First-principles data

Crystal  Symmetry  Case  Functional  Remark  me* [m0]
rhombohedral Al3Ga4As7  R3  under 6 GPa pressure  LAK  doubtful: the result may owe much to the strain of another method's geometry  0.37
trigonal CdCuNaS2  P3m1  -  r²SCAN+rVV10  -  0.17
rhombohedral Pb5Se4Te  R3m  -  DFT-PBEsol  -  0.57
trigonal Sn2ZrO6  P-31m  -  DFT (LDA)  -  0.38